Simulation summary

1. aluminum nitride (AlN), Ge atom occupying an Al lattice site, charge -1: r²SCAN Ge displacement from the ideal lattice site 0.08 angstrom